DFT results

| crystal | space group | theory | result |
|---|---|---|---|
| Ca1 Ir1 La1 Sr2 | P4/mmm | r2SCAN meta-GGA | states at Fermi level with spin-orbit coupling 0.74 per eV per atom |
| Pt1 Si1 Zn1 | Pnma | r2SCAN meta-GGA | states at Fermi level with spin-orbit coupling 0.21 per eV per atom; cohesive energy with spin-orbit coupling 4.23 eV/atom |
| Fe1 Ga2 Hf6 | P6̄2m | r2SCAN meta-GGA | states at Fermi level with spin-orbit coupling 0.99 per eV per atom |
| Na5TeO6 | C2/m | r2SCAN meta-GGA | states at Fermi level with spin-orbit coupling 0.55 per eV per atom |
| PuBr3-type AmBr₃ | - | r²SCAN+rVV10 | states at Fermi level with spin-orbit coupling 0.52 per eV per atom |
| Ag1 Sb4 | P2₁/c | r²SCAN+rVV10 | states at Fermi level with spin-orbit coupling 0.32 per eV per atom |
| AuTiS2 | R-3m | r2SCAN meta-GGA | states at Fermi level with spin-orbit coupling 0.41 per eV per atom |
| Ag1 Au2 Ge1 | P4/mmm | r2SCAN meta-GGA | states at Fermi level with spin-orbit coupling 0.30 per eV per atom |
| Co3AuSi6 | R-3m | r2SCAN meta-GGA | states at Fermi level with spin-orbit coupling 0.39 per eV per atom |
| Fe1 Ga1 Ir2 | P4/mmm | r2SCAN meta-GGA | states at Fermi level with spin-orbit coupling 0.28 per eV per atom |
| Cu2AuSi | Pmm2 | r2SCAN meta-GGA | states at Fermi level with spin-orbit coupling 0.28 per eV per atom |
| Ga1 La4 Pt3 | Pmm2 | r2SCAN meta-GGA | states at Fermi level with spin-orbit coupling 0.71 per eV per atom |
| Al3 Pt1 Sn2 Y3 | P6̄2m | r2SCAN meta-GGA | states at Fermi level with spin-orbit coupling 0.45 per eV per atom |
| Ge3 Ir4 La2 Ta1 | P4̄m2 | r2SCAN meta-GGA | states at Fermi level with spin-orbit coupling 0.59 per eV per atom |
| Pd14 Sn1 V1 | P4/mmm | r2SCAN meta-GGA | states at Fermi level with spin-orbit coupling 1.06 per eV per atom |
| Pt3 Ru1 Y4 | P4/mmm | r2SCAN meta-GGA | states at Fermi level with spin-orbit coupling 0.43 per eV per atom; cohesive energy with spin-orbit coupling 5.76 eV/atom |
| Au5 Ba1 Ga3 | Cmcm | r2SCAN meta-GGA | states at Fermi level with spin-orbit coupling 0.34 per eV per atom |
| Ti2IrAu | P4/mmm | r2SCAN meta-GGA | states at Fermi level with spin-orbit coupling 0.83 per eV per atom |
| YScPt4In2 | P-6m2 | r2SCAN meta-GGA | states at Fermi level with spin-orbit coupling 0.53 per eV per atom |
| Hf2ZrP | Cmcm | r2SCAN meta-GGA | states at Fermi level with spin-orbit coupling 0.61 per eV per atom; cohesive energy with spin-orbit coupling 6.14 eV/atom |
| La1 S6 Sn3 | P2₁/m | r²SCAN+rVV10 | states at Fermi level with spin-orbit coupling 0.39 per eV per atom |
| Co2 Ga1 Hf2 | P4/mbm | r2SCAN meta-GGA | states at Fermi level with spin-orbit coupling 0.70 per eV per atom |
| Bi3 La7 N2 | I4/mmm | r²SCAN+rVV10 | states at Fermi level with spin-orbit coupling 0.83 per eV per atom |
| Mg8RhBi2 | C2/m | r2SCAN meta-GGA | states at Fermi level with spin-orbit coupling 0.32 per eV per atom |
| Ir4 Mn1 Rh1 | C2/m | r2SCAN meta-GGA | states at Fermi level with spin-orbit coupling 0.89 per eV per atom; cohesive energy with spin-orbit coupling 5.84 eV/atom |
| Y3Ga2Sn2 | Immm | r2SCAN meta-GGA | states at Fermi level with spin-orbit coupling 0.57 per eV per atom |
| Au3Al2 | Pnma | r2SCAN meta-GGA | states at Fermi level with spin-orbit coupling 0.20 per eV per atom |
| Au1 Fe1 Pd4 | Pmmm | r2SCAN meta-GGA | states at Fermi level with spin-orbit coupling 0.54 per eV per atom |
| BaPt2Ge2 | C2/m | r2SCAN meta-GGA | states at Fermi level with spin-orbit coupling 0.29 per eV per atom |
| S4 Sc2 U1 | Cmcm | r2SCAN meta-GGA | states at Fermi level with spin-orbit coupling 0.34 per eV per atom |
| Co3 Ir3 V2 | Pmmm | r2SCAN meta-GGA | states at Fermi level with spin-orbit coupling 0.49 per eV per atom; cohesive energy with spin-orbit coupling 5.58 eV/atom |
| La4Bi2AsS | Imma | r²SCAN+rVV10 | states at Fermi level with spin-orbit coupling 0.37 per eV per atom |